DFT results

Q: What does HSE06 hybrid DFT give for monoclinic Sr2CaTeO6 in P21/c?
A: The formation energy is -2.4 eV per atom.